First-principles data

Hf3Si2(100)/Nb3Te4(10-10) by r2SCAN+rVV10 → ideal work of separation 2.20 J m⁻², shortest nearest-neighbour distance across the interface 2.70 Å, contact potential difference Φ(Hf3Si2) − Φ(Nb3Te4) -0.18 eV
RuO2 on Ge(110) by r2SCAN with HSE06 band edges (remark: this method failed its lab check) → ΦBn 0.57 eV, ΦBp 0.08 eV
K0.5Na0.5NbO3/LaAl0.75Sc0.25O3 heterojunction, strained to LSAT (001) by a dielectric-dependent hybrid+SOC (remark: this method failed a lab check: barrier for electrons) → CBO (LaAl0.75Sc0.25O3 − K0.5Na0.5NbO3) 2.733 eV
Cd(10-10)/ZnGeP2(101) by r2SCAN+rVV10 (remark: this method failed a lab check: work of separation) → ideal work of separation 1.08 J m⁻²
Pt2Si(112)/AlGaAs2(100) [zincblende (110)] by r2SCAN+rVV10 (remark: this method failed a lab check: work of separation) → ideal work of separation 1.94 J m⁻²
film of Pd2Si on AlGaN2(0001) by r2SCAN with HSE06 band edges (remark: this method failed its lab check) → ΦBn 2.03 eV, ΦBp 2.16 eV
Se in place of N at the interface of Pt(001) on GaN(0001), 1.42×10¹⁴ per cm² by r²SCAN (remark: the cell has a built-in field; a lone dopant may differ; an idealized interface; this method failed its lab check on Si and Ge) → electron Schottky barrier height 1.36 eV, φB,p 0.99 eV
Rh(001) on WO2(111) (tugarinovite structure) by r2SCAN+rVV10 (remark: this method failed its lab check) → ideal work of separation 2.70 J m⁻², work of adhesion Wad (at most 2γ_metal) 2.70 J m⁻², θc 97 °
CaMg2As2(0001)/CaMoO4(001) by r2SCAN+rVV10 → ideal work of separation 0.77 J m⁻², shortest nearest-neighbour distance across the interface 2.01 Å, interface dipole barrier -0.09 eV
ScPt(110)/GeSe(100) by r2SCAN+rVV10 (remark: this method failed a lab check: work of separation) → ideal work of separation 1.52 J m⁻²
Ge2ON2(110)/InN(10-10) by r2SCAN+rVV10 → ideal work of separation 1.71 J m⁻², shortest nearest-neighbour distance across the interface 1.85 Å, interface dipole barrier 0.42 eV
Imm2 Cu2SnTe3(010) on F-43m SiC(110) by r2SCAN+rVV10 with HSE06 band edges (remark: this method failed a lab check: a barrier's change between two metals on one substrate) → ΦBn -0.03 eV, ΦBp 2.25 eV
CaF2(110)/Ba2TiO4(10-1) interface by r2SCAN+rVV10 with HSE06 band edges → VBO (CaF2 − Ba2TiO4) -2.91 eV, CBO (CaF2 − Ba2TiO4) 0.82 eV
As in place of Si at the interface of Er3Si5(11-21) on Si(001), 1.69×10¹⁴ per cm² by r²SCAN (remark: a lone dopant may differ; an idealized interface; this method failed its lab check) → ΔE (substituting for Si in bulk Er3Si5, relative to the main interface site) 0.51 eV
TaO2(110)/MgMoO4(110) by r2SCAN+rVV10 → shortest nearest-neighbour distance across the interface 1.93 Å, interface dipole barrier 1.05 eV
LaCu2(0001)/V2O5(001) stack by r2SCAN+rVV10 with HSE06 band edges (remark: this method failed a lab check: a barrier's change between two metals on one substrate) → ΦBn 0.25 eV, ΦBp 2.58 eV